Computed values

G0W0@r²SCAN, before the exciton predicts that Li4Mg24Zn8Hf3O40 (space group P1) has a one-shot GW bandgap before subtracting the exciton binding energy of 5.73 eV.
HSE gives CrRu15AlGe15 (space group R3) a theoretical Eg of 0.55 eV.
r²SCAN+rVV10 predicts that Ca3Pb3Bi6Te16 (space group R-3m) has a volume of 34.1 A^3/atom.
r²SCAN gives Ti2Ir2PtZn (space group Cmmm) a G of 84 GPa and a Young modulus of 223 GPa.
r²SCAN predicts that a neutral O vacancy in CeSc2In9(BO3)12 (space group P-3) has a vacancy-induced change in total magnetic moment of 0.00 Bohr magnetons.
HSE06+D3 predicts that ScClF2 (space group Cmmm) has a ΔHf of -3.56 eV atom⁻¹.
r²SCAN predicts that the Zr12Au4C9Bi6(0001) surface (space group P-31m) (slab: large) has a ΔE_F* (r2SCAN) of 0.64 eV.
HSE06+D3 predicts that BiMg2Sb3I4 (space group R3m) has a ΔHf of -0.65 eV atom⁻¹.
r²SCAN predicts that NiIr3Pt3Ag3 (space group R-3m) has a theoretical Eg of 0.00 eV.
r²SCAN+rVV10 gives LiGe (space group P42/n) a net spin moment of 0.00 Bohr magnetons per atom.
an optimally tuned hybrid (PBE-based, with a spin-orbit correction) predicts that chalcopyrite GaAlN2 has a theoretical lowest direct band gap minus fundamental band gap from the optimally tuned hybrid of 0.00 eV.
r²SCAN gives the Ba24Ir(BO3)8P7(01-11) surface (space group P-3m1) a surface energy per unit area of 0.66 J/m².
GGA-PBEsol predicts that LiSr4B3N6 (space group Im-3m) has a net spin moment of 0.00 Bohr magnetons per atom.
HSE gives SrPb2NdGaTi3O12 (space group P1) (remark: 4f levels left out) a theoretical minimum direct band gap of 3.86 eV and a bandgap calculated with spin–orbit coupling (SOC) of 3.80 eV.
r²SCAN gives Ni2O3 (space group R-3c) a maximum local magnetic moment of 0.94 Bohr magnetons, a μ0M of 0.52 T, an unsigned degree of spin polarisation at EF of 100 % and an E(lowest non-FM order) − E(FM) of 8 meV per magnetic atom.
r²SCAN gives La4Ni3Ir (space group P-3m1) a theoretical Eg of 0.00 eV.